Calculated properties

With HSE06, we obtain for zinc-blende beryllium telluride a κph at 300 K along the most thermally conductive direction, from the BTE at the HSE06 level of 87.15 W/m·K and a HSE06 gain in phonon thermal conductivity at 300 K on removing isotope scattering of 117.17 %.
With HSE06, we obtain for Ti2O(PO4)2 (space group C2/m, No. 12) a κph at 300 K along the most thermally conductive direction, from the BTE at the HSE06 level of 8.08 W/m·K.